First-principles data

formula, symmetry, system, method, remark, result
Pt₃Cu₅, #166, -, HISS, doubtful, density of states within about 0.2 eV of the Fermi level 0.286 states/eV per atom
Y₂ZnIn, #123, -, HSE06 hybrid DFT, -, density of states within about 0.2 eV of the Fermi level 0.513 states/eV per atom; mean Fermi velocity 4.745 10⁵ m/s; shear modulus (Hill average) 39.51 GPa; Young's modulus (Hill average) 97.87 GPa; elastic constant C11 91.50 GPa; elastic constant C12 46.00 GPa
Na₂NiO₂, #166, keeping the Ag₂NiO₂ lattice, rev-vdW-DF2, -, density of states within about 0.2 eV of the Fermi level 0.536 states/eV per atom; spin polarisation near the Fermi level 84.90 %; largest spin moment on one atom 0.873 μB
Ta₅Cu, #65, -, HSE06 hybrid DFT, -, density of states within about 0.2 eV of the Fermi level 0.496 states/eV per atom
SnSiC, #164, "uniaxial [1-100] strain of +3%, laterally clamped", rVV10, -, density of states within about 0.2 eV of the Fermi level 0.107 states/eV per atom
SrAgZnGa₂, #119, -, GAM, -, density of states within about 0.2 eV of the Fermi level 0.503 states/eV per atom
Mo₅RuRhAl, #25, -, HSE06 hybrid DFT, doubtful, density of states within about 0.2 eV of the Fermi level 0.345 states/eV per atom
L12 NiPt₃, -, -, HSE06 hybrid DFT, -, density of states within about 0.2 eV of the Fermi level 0.744 states/eV per atom; largest spin moment on one atom 1.328 μB
ScZrCuZn, #99, -, HSE06 hybrid DFT, -, density of states within about 0.2 eV of the Fermi level 0.448 states/eV per atom; spin polarisation near the Fermi level -17.22 %; largest spin moment on one atom 0.654 μB
ZrPt₂, #71, keeping the NbPt₂ lattice, r2SCAN meta-GGA, -, density of states within about 0.2 eV of the Fermi level 0.460 states/eV per atom; mean Fermi velocity 6.439 10⁵ m/s
SrMgCu2Ga2, P-3m1, on the lattice of SrMgAu2Ga2, optB88-vdW, -, density of states within about 0.2 eV of the Fermi level 0.412 states/eV per atom
diniobium nitride, #194, -, DFT (PBEsol), -, "density of states within about 0.2 eV of the Fermi level 0.523 states/eV per atom; Drude plasma energy (mean over directions) 4.422 eV; Drude plasma energy (in the basal plane) 5.019 eV; Drude plasma energy (along c) 2.875 eV; resistivity times mean free path, ρλ (mean over directions) 11.38 10⁻¹⁶ Ω m²; resistivity times mean free path, ρλ (in the basal plane) 8.823 10⁻¹⁶ Ω m²"